Simulation summary

| Crystal | Space group | System | Theory | Remark | Substitutional energy [eV] |
|---|---|---|---|---|---|
| K4ZnBi2 | C222_1 | As_Bi, 1 out of 8 | r2SCAN meta-GGA | - | -0.3 |
| H2CdO2 | Cm | Ga substituting for Cd, 1 in 6 | HSE06 hybrid DFT | - | 0.0 |
| La2Ni3IrGe4 | Cmm2 | As_Ge (next to 2 Ir and 2 Ni), 1 out of 12 | rVV10 | doubtful: it includes the strain energy of another functional's geometry | -0.1 |
| chalcopyrite ZnSnAs2 | - | Ni_Zn, 1 out of 8 | GGA-PBEsol | - | 0.7 |
| SrPtGa3 | I4mm | Zn_Pt, 1 out of 5 | r2SCAN+SOC | doubtful: it includes the strain energy of another functional's geometry | 1.4 |
| Pt2CuAl | P4/mmm | Ga_Cu, 1 out of 8 | GGA-PBEsol | - | -0.5 |
| Ta4Pt | I4/m | Pd_Pt, 1 out of 5 | MS1 | doubtful: it includes the strain energy of another functional's geometry | 0.9 |
| LiVSe2 | R3m | Sn_V, 1 out of 7 | DFT-LDA | doubtful: it includes the strain energy of another functional's geometry | 5.2 |